r2SCAN run on Ni2Pd2Cu in Cmcm finished: atomic volume = 13 A^3/atom
r2SCAN run on antifluorite magnesium germanide in Fm3̄m, (110) facet, 6.7 Å film finished: VBM depth below vacuum = 4.1 eV
HSE06 run on In2Ti2O7 in C2/m finished: E_form = -2.5 eV/atom
r2SCAN run on Y4AsSe3 in Pm-3m, Te substituting for Se, 1 in 12 finished: length of lattice vector a = 5.801 angstrom, avg. dopant–NN distance (6 neighbors) = 3.012 angstrom, relative change in volume per atom = 1.450 %
PBEsol+SOC run on RbNiInCl₆ in P312 finished: theoretical E_g = 1.4 eV
WC run on Fe₃Co₄, slab cut parallel to the (001) plane, about 10 Å thick ({100} on the underlying cubic axes) finished: magnetic moment per atom = 2.1 μ_B/atom
HSE12 run on YCuO₃ in Pnma, (100) facet, 12.4 Å film (remark: doubtful: it includes the strain energy of another functional's geometry) finished: specific surface energy = 1.0 J/m^2
PBEsol+SOC run on ScFe2GeC in Cmcm finished: magnetic moment per atom = 0.3 μ_B/atom